Computed values

- N dangling bond (backed by two Si) near the interface of Si₃N₄ on Si(001), 0.5 Å into the amorphous Si3N4 from interface 2, total charge 0, reaction: N• + H2 → N-H + H: RPBE (remark: one path at one site in one model; the released atom ends up bonded, not free; a carrier stays in the bands, so the reacting atoms have another charge; not checked against measurements) forward barrier height 0.29 eV, reverse reaction barrier 1.50 eV, ΔE_rxn -1.22 eV
- reaction N₂H₄* + O* → NH₂NH* + OH* on the Mo(111) surface: r2SCAN+rVV10//rev-vdW-DF2 (remark: not checked against measurements) reaction energy for separately adsorbed reactants and products -0.64 eV
- W(110) (clean surface), reaction Hf(NMe2)4 → Hf(NMe2)3* + NMe2* (Hf(NMe2)4 = tetrakis(dimethylamido)hafnium) at a full inhibitor layer of methanethiol (bound by MeSH → CH3S* + ½ H2; 8.1 per nm²), 1.48 nm² of surface per supercell: r2SCAN+rVV10 (remark: not checked against measurements; from a constrained structure, not a true saddle) transition-state energy relative to the separated reactants 4.66 eV, transition-state energy relative to the adsorbed state 5.46 eV, change in transition-state energy due to the inhibitor (inhibited − uninhibited, most favorable site on each) 8.25 eV
- Ag in place of Li at the 180° domain wall on (11-20) in R3c LiNbO3, the Y wall, charge 0, defect at (0.25, 0.25, 0.25) of the non-polar parent's rhombohedral cell, one defect per 82 Å² of wall: LDA on r2SCAN+rVV10 geometries (remark: not checked against measurements) defect–domain-wall binding energy (positive = attractive) 0.119 eV, absolute energy difference between the two domains 0.004 eV
- β-phase Ga₂O₃ (C2/m) at a doping level of 1.6×10²¹ cm⁻³ (Sn substituting for 4.17% of the Ga atoms), r2SCAN cell dimensions of the dopant-free crystal, periodic neutral dopants on 6-coordinate sites with O ligands, local point group m, spin-orbit effects excluded: HSE06 on r2SCAN geometries (remark: not checked against measurements) height of the Fermi level above the conduction band bottom for rigid-band doping of the pure crystal to the same free-electron density 1.371 eV, electronic density of states at EF from the undoped band structure, rigidly filled with the same number of conduction electrons 2.2e+21 per eV per cm³
- amorphous SiO₂ with 4.1 OH/nm², reaction O-[C3H9Si]* + Si2Cl6 → O-Si(SiCl3)Cl2* + [C3H9Si]Cl at a full inhibitor layer of (dimethylamino)trimethylsilane (bound by SiMe3(NMe2) + H* → SiC3H9* + C2H7N; 2.8 per nm²), less one molecule per cell,, 1.45 nm² of surface per supercell: ωB97M-V//r2SCAN+rVV10 (remark: not checked against measurements; a higher saddle may lie on the way; one patch of a glass that a learned potential made; the slab has a lower form) transition-state energy relative to the separated reactants 1.74 eV, transition-state energy relative to the adsorbed state 2.40 eV
- the gas-phase dissociative ionization e⁻ + OMCTS → C7H21O4Si4 (SMILES C[Si]1O[Si](C)(C)O[Si](C)(C)O[Si](C)(C)O1) + CH3⁺ + 2 e⁻, parent molecule: octamethylcyclotetrasiloxane: ωB97M-V//ωB97X-D3(BJ) (remark: not checked against measurements) 0 K thermochemical limit for the reaction 13.93 eV
- diamond-cubic Ge, substitutional gallium, q = -1: GGA-PBEsol separation between the gallium atom and each of its 4 nearest germanium atoms 2.43 angstrom
- 4H-CSi in P6₃mc, complex of a vacancy on the carbon sublattice and carbon-site chlorine, hexagonal–hexagonal C site pair, spin magnetic moment per defect of 0 μB at charge +1 and 1 μB at charge 0: DD-r2SCAN (remark: such values missed their lab check) energy released on relaxing charge state +1 from the equilibrium geometry of charge state 0 to its own 0.78 eV, Huang-Rhys parameter for charge state +1, from the relaxed geometry of charge state 0 14, effective mode energy in charge state +1, one-dimensional +1/0 configuration coordinate 53 meV, energy released on relaxing charge state 0 from the equilibrium geometry of charge state +1 to its own 0.57 eV, Huang-Rhys parameter for charge state 0, from the relaxed geometry of charge state +1 11, effective mode energy in charge state 0, one-dimensional +1/0 configuration coordinate 49 meV
- α-Al2O3 in R-3c, vacancy of Al next to interstitial H, charge -2, C1 symmetry, atom: the defect's H, with 1 O as neighbours: r²SCAN single-atom spring constant k_max along the stiffest direction with all other atoms clamped 39.9 eV/Å², on-site IFC (intermediate axis, other atoms fixed) 3.85 eV/Å², smallest eigenvalue of the on-site force-constant matrix with all other atoms held fixed 2.67 eV/Å², harmonic zero-point energy difference (H minus D) 91 meV
- Sn_4/TiN(111)-Ti (clean surface, Ti-terminated), adsorption only, no surface reaction: RPBE (remark: the same calculation in r2SCAN+rVV10 missed its lab check; the slab's magnetism may be an artefact) energy of the heaped or upright form less the flat-lying form 0.72 eV
- NH₂/Ir(211) adsorption system: r2SCAN+rVV10//rev-vdW-DF2 (remark: the same calculation in rev-vdW-DF2 missed its lab check) reaction energy of formation from gaseous NH₃ and gaseous H₂ -1.43 eV
- gas-phase dissociation tBuF → CH3CF(CH2)CH3 + H, parent molecule: tert-butyl fluoride: CCSD(T)//ωB97X-D3(BJ) (remark: not checked against measurements) BDE(0 K) 4.40 eV
- 2-atom Bi nucleus on a Cu(100) substrate, lowest-energy structure found, unreacted with the surface: RPBE (remark: the same calculation in r2SCAN+rVV10 missed its lab check) average adatom–adatom binding energy per atom of the cluster, isolated-adatom reference (positive = attractive) 0.10 eV, reaction energy for cluster(N) → cluster(N−1) + isolated adatom, all adsorbed 0.21 eV, mean adsorption energy per atom relative to free atoms (positive = exothermic) 2.78 eV
- bare amorphous InGaZnO4, Xe atom (bonded to Zn of the surface) of reacted XeF2 (split into Xe (on Zn) and 2 × F (on Ga)), coverage 0.86 per nm²: r2SCAN ΔSCF on r2SCAN+rVV10 geometries (remark: not checked against measurements; one small patch, and a learned potential made the glass; other products may be lower) ΔBE(Xe 3d5/2) vs. gas-phase XeF₂ (reference Xe bonded to 2 F) -2.95 eV, initial-state term of ΔEB(Xe 3d5/2) relative to Xe attached to 2 F in XeF₂ gas -1.69 eV, Xe 3d5/2 core-level shift minus its initial-state part, relative to Xe bonded to 2 F in gas-phase XeF₂ -1.26 eV
- gas-phase reaction Sc(OtBu)3 → Sc(OtBu)2 + OtBu: ωB97M(2)//PBE0-D3(BJ) (remark: not checked against measurements) bond dissociation enthalpy, ΔH_298 478.3 kJ/mol
- gaseous P(NH2)3, name: triaminophosphine: binary-encounter-Bethe (BEB) theory on Hartree-Fock orbitals with an ωB97M-V threshold (remark: not checked against measurements) total ionisation cross section σ_ion for 70 eV electrons 10.9 Å², total ionisation cross section σ_ion for 100 eV electrons 10.7 Å², total ionisation cross section σ_ion for 200 eV electrons 8.52 Å², total ionisation cross section σ_ion for 500 eV electrons 5.01 Å², total ionisation cross section σ_ion for 1000 eV electrons 3.04 Å²
- polar orthorhombic (Pca21) ZrO2 with Si on 6.25% of the cation sites, (111) film at -2% biaxial strain, one quasi-random Zr30Si2O64 cell: r2SCAN+rVV10 (remark: the polar phase is strongly distorted) mass density ρ 5.962 g/cm3, effective IR-active phonon frequency 267 cm⁻¹
- HfO₂, PKA on the O sublattice, monoclinic baddeleyite, a < b < c, β = 99°, PKA coordinated by 4 Hf, 192-atom supercell at 0 K, recoil direction about 3° from [1̄00] and 43° from the direction to a bonded neighbor, impact parameter 1.2 Å to the O atom 2.2 Å ahead, single trajectory at a PKA energy of 20.6 eV: r2SCAN molecular dynamics (remark: may be off, as a trajectory didn't conserve energy well) ΔE_pot at 313.05 fs (relative to the pristine crystal) 10.66 eV, ΔE_pot at 470.55 fs (relative to the pristine crystal) 9.11 eV
- La on Ru's site in amorphous Ru50Ta50, mean over sites: PBEsol on r2SCAN geometries (remark: not checked against measurements; a learned potential made the glass; only 2 sites gave a value) E_sub (vs. bulk La and bulk Ru) 2.75 eV
- rutile O₂Sn in P4₂/mnm, native oxygen interstitial, charge +1, spin 1/2, about C1 symmetry, nucleus: O with 1 O at 1.31 Å and 2 Sn at 2.09 to 2.34 Å, part of the defect and with the most spin, mean of 2 alike: r2SCAN on HSE06 geometries (remark: in a test radical the isotropic part was over 25% off the all-electron value) ¹⁷O isotropic hyperfine coupling constant -61.8 MHz, ¹⁷O axial hyperfine parameter b with A∥ = a + 2b -79.3 MHz
- a-InGaZnO (In:Ga:Zn = 10:1:1), O atom (bonded to 3 In and 1 Zn at 1.99 to 2.28 Å) (the lower in coupling of 2 such), quenched, defect-free, sample ID 2: r2SCAN with semicore states (remark: such values missed their lab check; a learned potential made the glass) ¹⁷O quadrupole coupling constant (C_Q) -1.30 MHz
- Pb₃Y in Pm3̄m: PBEsol + Boltzmann transport with electron-phonon scattering (remark: the same calculation in r2SCAN missed its lab check on Hall coefficients for a constant mean free path) ordinary RH (295 K, B → 0) 0.605 ×10⁻¹⁰ m³/C, lattice-scattering-limited Hall mobility at 295 K 2.6 cm²/Vs
- cubic AsB, interstitial oxygen atom, electrically neutral: HSE06 (partly with r2SCAN force constants) + T-matrix and Boltzmann transport (remark: the same calculation in r2SCAN missed its lab check; from a small supercell, whose images affect the defect strongly; rough, as an atom is too loosely held to be harmonic) kL (300 K, defect conc. 1e17 cm⁻³) 1600 W/(m·K), lattice component of the thermal conductivity at room temperature with 1 × 10¹⁸ defects per cm³ 1440 W/(m·K), 300 K lattice thermal conductivity at a defect density of 1E19 cm-3 778 W/(m·K), phonon thermal conductivity at room temperature and a defect density of 1 × 10²⁰ cm⁻³ 227 W/(m·K), 300 K lattice thermal conductivity at a defect density of 1E21 cm-3 81.4 W/(m·K)